Simulation summary

Task: estimate the TM result for Cl substituting for C in V2AlC MAX phase (P63/mmc) (1 in 8) (remark: doubtful: it includes the strain energy of another functional's geometry).
Answer: substitution energy 3.7 eV

Q: What does r2SCAN meta-GGA give for tin at the aluminum position (Sn_Al) in AlBiS2 (C2/m) (1 in 8) (remark: doubtful)?
A: The substitution energy is 2.4 eV.

Task: estimate the MS-B86bl result for germanium at the silicon position (Ge_Si) in Sc2Co3Si (P63/mmc) (1 in 6) (remark: doubtful: it includes the strain energy of another functional's geometry).
Answer: substitution energy 0.3 eV

Task: estimate the r2SCAN+SOC result for fluorine at the carbon position (F_C) in HfRu3C (Pm-3m) (1 in 8).
Answer: substitution energy 3.4 eV

Task: estimate the r2SCAN-L result for platinum at the iridium position (Pt_Ir) in RuIrNi2Al4 (R-3m) (1 in 4) (remark: doubtful: it includes the strain energy of another functional's geometry).
Answer: substitution energy 0.1 eV

Task: estimate the PET-OMat-S (machine-learned potential) result for I substituting for Se in MgIn2Se4 (I-4) (1 in 20).
Answer: substitution energy 0.3 eV

Task: estimate the optB88-vdW result for carbon at the nitrogen position (C_N) in HfMoN (P3m1) (1 in 9) (remark: doubtful: it includes the strain energy of another functional's geometry).
Answer: substitution energy 1.0 eV

Q: What does rev-vdW-DF2 give for Si substituting for As in In3AlAsSb3 (P3m1) (1 in 4) (remark: doubtful: it includes the strain energy of another functional's geometry)?
A: The substitution energy is 1.0 eV.